First-principles data

At the RPBE ΔSCF on r²SCAN+rVV10 geometries level, a C atom (bonded to H, 2 C and Mo; one of 4 alike) of intact adsorbed Mo(C6H6)2 on bare Mo(110) surface (at a coverage of 0.89/nm²) (remark: not checked against measurements; partly dissociated, with a bond stretched by over 18%) shows a core-level C 1s binding-energy shift (relative to C bonded to H, 2 C and Mo in gaseous Mo(C6H6)2, after adding the adsorbate-free surface's work function) of -1.41 eV.
According to PBEsol ΔSCF on r²SCAN+rVV10 geometries, a C atom (in C2H7GaN; bonded to 3 H and C) of the adsorbed product of the step O-GaEt2* + NH3 → O-GaEt(NH2)* + C2H6 (earlier: GaEt3 binds at O-H and loses Et as C2H6) on α-cristobalite SiO2(101) with 4.9 single silanols per nm² (coverage 0.61 per nm²) (remark: not checked against measurements; the product may have lower forms) has a core-level C 1s binding-energy shift (relative to C bonded to 3 H and C in gaseous GaEt3) of -0.04 eV.